When OH2BrCl3 in Cm is calculated with vdW-DF2, the net moment is 0.00 μB/atom.
We ran r²SCANh on InNaS₂ in R3̄m and found that its net moment is 0.00 μB/atom.
When Fe2CrBr6 in Pnnm is calculated with r²SCAN+U+rVV10, the net moment is 0.00 μB/atom.
When BeLiB₃N₄ in Pm is calculated with r²SCANh, the net moment is 0.00 μB/atom.
When YCs₃F₆ in Fm3̄m is calculated with PBE, the net moment is 0.00 μB/atom.
We ran HSE06 on Al₂BiLaO₆ in Imm2 and found that its net moment is 0.00 μB/atom.
We ran r2SCAN on MnPtBe2 in F-43m and found that its net moment is 0.86 μB/atom.
When SnPbO₃ in Pnma is calculated with r2SCAN, the net moment is 0.00 μB/atom.
When B₄CO₄ in I4̄ is calculated with r2SCAN, the net moment is 0.00 μB/atom.
We ran HSE06 on K2Ba2Te2O9 in P-3m1 and found that its net moment is 0.00 μB/atom.
When NiSrGe₃ in I4mm is calculated with r2SCAN, the net moment is 0.00 μB/atom.
We ran r²SCAN+rVV10 on BiPd₂Mn in Fm3̄m and found that its net moment is 1.13 μB/atom.
When Rh₅Si₃ in Pbam is calculated with r2SCAN, the net moment is 0.00 μB/atom.
When BiTlTe₂ in P3̄m1 is calculated with r²SCAN+rVV10, the net moment is 0.00 μB/atom.
When Rh₂SrB₂ in Fddd is calculated with r2SCAN, the net moment is 0.00 μB/atom.
We ran r²SCAN+U on TaF₅ in I4/m and found that its net moment is 0.00 μB/atom.
When SnLiN in R3m is calculated with vdW-DF-cx, the net moment is 0.00 μB/atom.
We ran r2SCAN on Ti3SnB4 in Pmmm and found that its net moment is 0.00 μB/atom.
We ran r2SCAN on AlTaO4 in C2/m and found that its net moment is 0.00 μB/atom.
We ran r²SCANh on CuPdF4 in Cc and found that its net moment is 0.00 μB/atom.
We ran r2SCAN on CrZrP in I4/mmm and found that its net moment is 0.00 μB/atom.
When AlScTe₃ in R3m is calculated with rev-vdW-DF2, the net moment is 0.00 μB/atom.
When ZnSc₂Si₂ in P4/mbm is calculated with r2SCAN, the net moment is 0.00 μB/atom.
When ScCe₂B₅ in Pmma is calculated with PBE, the net moment is 0.00 μB/atom.
When quadruple perovskite Fe₄Cu₃CaO₁₂ in Im3̄ is calculated with r²SCAN+U, the net moment is 0.00 μB/atom.
We ran r²SCAN+U+rVV10 on CoTiO3 in R-3 and found that its net moment is 0.00 μB/atom.
We ran r2SCAN on CsIrSn4 in I4/mcm and found that its net moment is 0.00 μB/atom.
We ran r2SCAN on Co₃Fe₂Y in P6/mmm and found that its net moment is 1.60 μB/atom.
When CuHS in P2₁3 is calculated with r2SCAN, the net moment is 0.00 μB/atom.
We ran r²SCAN+rVV10 on GdOCl in R-3m and found that its net moment is 0.00 μB/atom.
We ran PBE on ReK₂N₃ in Cmc2₁ and found that its net moment is 0.00 μB/atom.
When V7Be in Pm-3 is calculated with PBE, the net moment is 0.00 μB/atom.